DFT results

| Compound | Symmetry | Case | Functional | Remark | E$_{surf}$ [J m-2] | experiment |
|---|---|---|---|---|---|---|
| MoGeSi | Pnma | (100) surface, 6.2 Å film | MACE-MPA-0 (machine-learned potential) | - | 1.8 | - |
| In$_4$AlPAs$_4$ | No. 160 | (11$\bar{2}$0) slab, d$_{slab}$ = 8.6 Å | DFT-r2SCAN | doubtful: it includes the strain energy of another functional's geometry | 0.6 | - |
| GaAl$_2$NAs$_2$ | No. 44 | (100) slab, d$_{slab}$ = 7.6 Å | DFT-PBE | - | 0.6 | - |
| potassium metaantimonate (KSbO$_3$) | No. 148 | (11$\bar{2}$0) slab, d$_{slab}$ = 8.2 Å | DFT-PBEsol | doubtful: it includes the strain energy of another functional's geometry | 0.7 | - |
| ordered SnSe$_{0.5}$Te$_{0.5}$ | No. 166 | (11$\bar{2}$0) slab, d$_{slab}$ = 8.7 Å | PET-OMat-S (machine-learned potential) | - | 0.2 | - |
| ordered PtGe$_{0.5}$Si$_{0.5}$ | No. 31 | (100) slab, d$_{slab}$ = 7.3 Å | SevenNet-0 (machine-learned potential) | - | 0.9 | - |
| Cd$_3$HgSeTe$_3$ | No. 160 | (11$\bar{2}$0) slab, d$_{slab}$ = 4.5 Å | DFT-PBEsol | - | 0.2 | - |
| ordered Sn$_{0.5}$Si$_{0.5}$O$_2$ | No. 113 | (100) slab, d$_{slab}$ = 6.8 Å | RPBE | doubtful: it includes the strain energy of another functional's geometry | 0.6 | - |
| In2CO | R3m | (11-20) surface, 3.7 Å film | DFT-r2SCAN | doubtful: it includes the strain energy of another functional's geometry | 0.9 | - |
| Al | Fm-3m | (001) surface, 10.0 Å film | EAM (force field) | - | 1.0 | Al (Fm-3m): mean surface energy 0.98 J/m² |
| CaAu$_2$Cd | No. 225 | (110) slab, d$_{slab}$ = 9.7 Å | r2SCAN+D4 | doubtful: it includes the strain energy of another functional's geometry | 0.8 | - |
| Al$_5$GaSb$_6$ | No. 8 | (010) slab, d$_{slab}$ = 19.8 Å | vdW-DF2 | doubtful: it includes the strain energy of another functional's geometry | 0.6 | - |
| tetragonal germanium disulfide | No. 122 | (110) slab, d$_{slab}$ = 9.8 Å | RPBE | doubtful: it includes the strain energy of another functional's geometry | 0.3 | - |
| scandium oxide (Sc$_2$O$_3$) | No. 160 | (11$\bar{2}$0) slab, d$_{slab}$ = 10.2 Å | rigid-ion Morse (force field) | - | 1.3 | - |
| ordered In$_{0.5}$Ga$_{0.5}$As | No. 156 | (11$\bar{2}$0) slab, d$_{slab}$ = 6.3 Å | optB88-vdW | doubtful: it includes the strain energy of another functional's geometry | 0.6 | - |
| trigonal dititanium carbide | No. 166 | (11$\bar{2}$0) slab, d$_{slab}$ = 4.6 Å | PET-MAD-S 1.6 (machine-learned potential) | - | 3.2 | - |